Computed values

G₀W₀@r2SCAN run on GaSbSe3 (Pnma, no. 62) finished: G₀W₀ conduction-band complexity factor = 1, G₀W₀ conduction-band effective mass in the light-mass direction = 0.40 m₀, largest principal electron effective mass (G₀W₀) = 1.00 m₀, assured G₀W₀ conduction-band complexity factor = 1, assured electron density-of-states effective mass (G0W0) = 0.51 m₀